Al<sub>2</sub>ScLaO<sub>6</sub> in Imm2 (+1.6% equibiaxial strain in (001), other strain components zero) was studied in MACE-MPA-0 (machine-learned potential), where its elastic strain energy equals 6.980 meV per atom and its average in-plane stress (tensile positive) equals 6.389 GPa.
N-Nb2O5 in C2/m (-1.2% biaxial strain in the (001) plane) was studied in r2SCAN+D3(BJ)-ATM, where its elastic strain energy equals 5.072 meV per atom and its average in-plane stress (tensile positive) equals -4.766 GPa.